sinoite (disilicon dinitride oxide), silicon-site boron complexed with a hydrogen interstitial defect, charge -1, spin 1/2, about C1 symmetry, nucleus: B with 1 O at 1.48 Å and 3 N at 1.59 to 1.61 Å, part of the defect, 2.97 Å from the atom with the most spin; r2SCAN on HSE06 geometries (remark: this charge is never the stable one; in a test radical the isotropic part was over 25% off the all-electron value); ¹¹B Fermi contact term A_iso: -0.78 MHz; ¹¹B anisotropic hyperfine constant b (A∥ = a + 2b): 0.86 MHz
hexagonal boron nitride, nitrogen vacancy complexed with a hydrogen interstitial defect, at the measured lattice, charge +1, spin 1/2, about Cs symmetry, nucleus: B with 1 H at 1.22 Å and 2 N at 1.42 Å, 2.77 Å from the atom with the most spin; HSE06 (remark: this charge is never the stable one; in a test radical the isotropic part was over 25% off the all-electron value); ¹¹B Fermi contact term A_iso: 84.2 MHz; ¹¹B anisotropic hyperfine constant b (A∥ = a + 2b): 9.18 MHz
diamond cubic Si in Fd-3m, B on Si's site next to S on Si's site, charge 0, spin 1/2, about C3v symmetry, nucleus: B with 3 Si at 2.02 Å, part of the defect and with the most spin; DD-PBE0 on HSE06 geometries (remark: probably depends on the cell's size); ¹¹B Fermi contact term A_iso: 25.2 MHz; ¹¹B anisotropic hyperfine constant b (A∥ = a + 2b): 12.7 MHz; boron-11 quadrupole coupling constant (QCC): 3.22 MHz; spin density integrated over the atom's Voronoi cell: 0.242 electrons
4H-silicon carbide, silicon-site boron complexed with silicon-site boron, 4H polytype, charge -1, spin 1/2, on the hexagonal site of Si and the hexagonal site of Si, about C1 symmetry, nucleus: B with 3 C at 1.65 to 1.66 Å, part of the defect, 2.5 Å from the atom with the most spin; DD-PBE0 on HSE06 geometries; ¹¹B Fermi contact term A_iso: -2.24 MHz; ¹¹B anisotropic hyperfine constant b (A∥ = a + 2b): 3.18 MHz; boron-11 quadrupole coupling constant (QCC): 3.72 MHz; spin density integrated over the atom's Voronoi cell: 0.047 electrons
alpha-quartz silica, silicon-site boron complexed with silicon-site boron, charge -1, spin 1/2, about C1 symmetry, nucleus: B with 4 O at 1.43 to 1.59 Å, part of the defect, 1.59 Å from the atom with the most spin; r2SCAN on HSE06 geometries (remark: in a test radical the isotropic part was over 25% off the all-electron value); ¹¹B Fermi contact term A_iso: -17.5 MHz; ¹¹B anisotropic hyperfine constant b (A∥ = a + 2b): 2.89 MHz
monoclinic hafnia, boron interstitial defect, charge +2, spin 1/2, about C1 symmetry, nucleus: B with 3 O at 1.44 to 1.48 Å and 3 Hf at 2.60 to 2.71 Å, part of the defect and with the most spin; PBEsol on HSE06 geometries (remark: this charge is never the stable one); ¹¹B Fermi contact term A_iso: 251 MHz; ¹¹B anisotropic hyperfine constant b (A∥ = a + 2b): 26.1 MHz; spin density integrated over the atom's Voronoi cell: 0.442 electrons